- trigonal Ce₂O₂S (P-3m1, trigonal), (11-20)-oriented surface, 7.8 Å thin film: PET-OMat-S (machine-learned potential) surface formation energy 0.85 J/m^2